Computed values

PBE gives PbSiGe2 (P3m1, trigonal) (pressure: 4.5 GPa) a D(EF) of 0.211 states/eV per atom and an avg. Fermi velocity vF of 4.515 10⁵ m/s.
rVV10 predicts that TaMoCN (Cm) (on the lattice of TaNbCN) has a D(EF) of 0.141 states/eV per atom.
PBE gives CuFe7C2 (copper iron carbide) (P4/mmm, tetragonal) (ε_biax = -1.5% in the (001) plane) a D(EF) of 0.551 states/eV per atom, a spin polarization near the Fermi level of -27.30 % and a largest local spin magnetic moment μ_spin of 2.901 μB.
PBEsol predicts that SnPbGe2 (P-4m2) (-3% uniaxial strain along [001], other dimensions held) has a D(EF) of 0.098 states/eV per atom, an E_strained − E_unstrained of 6.535 meV atom⁻¹ and a uniaxial stress σ (positive in tension) of -2.248 GPa.